Formula  Space group  Functional  Theoretical Eg (direct) [eV]  Theoretical band gap including spin-orbit coupling [eV]  Theoretical min. direct gap (incl. SOC) [eV]
hexagonal K4Au6S5  P-62c, #190  DFT-HSE06  2.29  2.17  2.17